compound; symmetry; system; theory; remark; surface formation energy [J m-2]
BaAg2VS4; I222; (010) surface, 10.5 Å film; r2SCAN meta-GGA; doubtful: it includes the strain energy of another functional's geometry; 0.23
Co₃Fe₂Ge(101̄0) slab; P3̄m1, #164; d_slab = 13.8 Å; HISS; doubtful: it includes the strain energy of another functional's geometry; 2.66
Mn₆SiV₅(010) slab; Cmmm, #65; d_slab = 6.0 Å; DFT (PBEsol); doubtful; 3.58
Rb2PdI6; I4/m; (101) surface, 6.3 Å film; r2SCAN meta-GGA; -; 0.08
AsHf₄P₂Sb(112̄0) slab; P6̄m2, #187; d_slab = 9.3 Å; DFT (PBEsol); -; 1.88
YPt4Ge; Pmma; (001) surface, 20.5 Å film; PET-OMAD-S (machine-learned potential); -; 0.86
Cu₄Zn₅(110) slab; I4/mmm, #139; d_slab = 11.2 Å; r²SCAN+D4; doubtful: it includes the strain energy of another functional's geometry; 1.51
Ir₂TaZr(110) slab; P4/mmm, #123; d_slab = 6.3 Å; HSE12s; doubtful: it includes the strain energy of another functional's geometry; 2.47
Y3Sc2InN6; Cmmm; (010) surface, 7.1 Å film; DFT-LDA; doubtful: it includes the strain energy of another functional's geometry; 1.39
Hf₃MnZr₂(100) slab; Cmmm, #65; d_slab = 9.7 Å; r2SCAN meta-GGA; -; 1.78
AuGeHf₄N₂(112̄0) slab; P6̄m2, #187; d_slab = 6.4 Å; HSE06 hybrid DFT; doubtful: it includes the strain energy of another functional's geometry; 1.81
PbCd2Se3; C2/c; (010) surface, 12.3 Å film; DFT-LDA; doubtful: it includes the strain energy of another functional's geometry; 0.52
Pt₂SnU(112̄0) slab; P6₃/mmc, #194; d_slab = 10.3 Å; DFT (PBEsol); -; 1.42
ScPtIn2; Cmcm; (001) surface, 7.6 Å film; HSEsol; doubtful: it includes the strain energy of another functional's geometry; 1.49
Bi₂Ca₂Cd(100) slab; Cmc2₁, #36; d_slab = 7.1 Å; r2SCAN meta-GGA; -; 0.73
In₉Rh₂(001) slab; P2₁/c, #14; d_slab = 14.5 Å; BEEF-vdW; doubtful: it includes the strain energy of another functional's geometry; 0.62
BaIn₂Te₄(101) slab; P4/nbm, #125; d_slab = 10.9 Å; vdW-DF3-opt2; doubtful: it includes the strain energy of another functional's geometry; 0.49
Sb₂Sc₆W(101̄0) slab; P6̄2m, #189; d_slab = 19.6 Å; HSE06 hybrid DFT; doubtful: it includes the strain energy of another functional's geometry; 1.00
Nb₂W(001) slab; I4/mmm, #139; d_slab = 9.7 Å; PET-OMat-S (machine-learned potential); -; 2.29
O₂Ta(110) slab; I4₁/a, #88; d_slab = 10.2 Å; SevenNet-0 (machine-learned potential); -; 0.89
CuMg₄Ni(101) slab; P4/mcc, #124; d_slab = 4.0 Å; r²SCAN+rVV10; -; 1.16
CrLa₂O₆(001) slab; C2/c, #15; d_slab = 4.0 Å; DFT (PBEsol); -; 0.70
AuBa₂Cu(010) slab; Amm2, #38; d_slab = 9.1 Å; r²SCAN+D3(BJ)-ATM; doubtful: it includes the strain energy of another functional's geometry; 0.66
Si4C; I41/amd; (110) surface, 9.9 Å film; HSE12s; doubtful: it includes the strain energy of another functional's geometry; 1.34